DFT results

At the r2SCAN level, a (10-11) slab of RuPtSn2 (space group No. 164) shows an E_surf of 1.06 J/m2.
According to r2SCAN, a (211) slab of Sc2C3 (space group No. 139) has an E_surf of 1.71 J/m2.
According to r2SCAN+rVV10, a (111) slab of Rb4NaVWO4F8 (space group No. 11) has an E_surf of 0.41 J/m2.
According to r2SCAN+rVV10, a (10-10) slab of B3S3Cl3 (space group No. 176) has an E_surf of 0.10 J/m2.
According to r2SCAN, a (150) slab of β-molybdenum monoboride (space group No. 63) has an E_surf of 3.03 J/m2.
At the r2SCAN level, a (321) slab of Th3Ni3Sb4 (space group No. 220) (no spin) (remark: may be polar) shows an E_surf of 1.38 J/m2.
At the r2SCAN level, a (110) slab of ScRhTe (space group No. 216) shows an E_surf of 1.08 J/m2.
At the r2SCAN level, a (100) slab of iron orthoniobate (space group No. 109) shows an E_surf of 0.62 J/m2.
According to r2SCAN, a (14-50) slab of Rh3Zn4 (space group No. 148) has an E_surf of 1.77 J/m2.
At the r2SCAN+rVV10 level, the (10-10) surface of ZnSnP2 (space group P31m) shows an E_surf of 0.72 J/m2.
At the r2SCAN level, a (413) slab of Li4Ta3Mo4Re3N16 (space group No. 38) (remark: may be polar) shows an E_surf of 2.33 J/m2.
At the r2SCAN+rVV10 level, a (100) slab of ordered OsGa0.5Al1.5 (space group No. 5) shows an E_surf of 2.49 J/m2.
According to r2SCAN, the (010) surface of MgZn2Be3S6 (space group Pna21) has an E_surf of 0.54 J/m2.
At the r2SCAN level, a (211) slab of L21 Co2TaGa shows an E_surf of 2.89 J/m2.
According to r2SCAN+rVV10, a (101) slab of Cs4Bi2O5 (space group No. 63) (remark: perhaps lowered by a distortion) has an E_surf of 0.29 J/m2.
At the r2SCAN level, a (221) slab of Ca3ZnC (space group No. 221) shows an E_surf of 0.55 J/m2.
According to r2SCAN, a (10-10) slab of Sn6SiO8 (space group No. 186) has an E_surf of 0.24 J/m2.
At the r2SCAN+rVV10 level, a (0001) slab of WBSe3 (space group No. 164) shows an E_surf of 0.14 J/m2.
At the r2SCAN+rVV10 level, the (213) surface of PmCd2F7 (space group I4/m) shows an E_surf of 0.63 J/m2.
At the r2SCAN+rVV10 level, the (11-21) surface of YGa3Te6 (space group P-31c) shows an E_surf of 0.40 J/m2.
According to r2SCAN, the (100) surface of BeS (space group Pc) has an E_surf of 0.71 J/m2.
According to r2SCAN+rVV10, a (100) slab of spinel magnesium indium selenide has an E_surf of 0.51 J/m2.
According to r2SCAN, the (131) surface of Ca5ZnO6 (space group C2/m) has an E_surf of 0.74 J/m2.
At the r2SCAN level, a (110) slab of HfNi3 (space group No. 221) (no spin) shows an E_surf of 2.54 J/m2.
At the r2SCAN level, a (001) slab of PdAgAu (space group No. 44) shows an E_surf of 1.27 J/m2.
At the r2SCAN level, a (11-1) slab of Sr2ZnO3 (space group No. 15) shows an E_surf of 0.96 J/m2.
According to r2SCAN, a (100) slab of NaZr2N3 (space group No. 139) has an E_surf of 1.14 J/m2.
According to r2SCAN+rVV10, a (11-23) slab of SiB6CP6 (space group No. 160) has an E_surf of 2.45 J/m2.
According to r2SCAN, a (010) slab of La2W2O9 (space group No. 60) has an E_surf of 0.84 J/m2.
According to r2SCAN, a (112) slab of Mn2FeRh4Sb (space group No. 123) has an E_surf of 1.66 J/m2.
At the r2SCAN level, a (001) slab of NiBe3 (space group No. 139) (no spin) shows an E_surf of 2.56 J/m2.
According to r2SCAN, a (111) slab of Sc4Mg23 (space group No. 216) has an E_surf of 0.68 J/m2.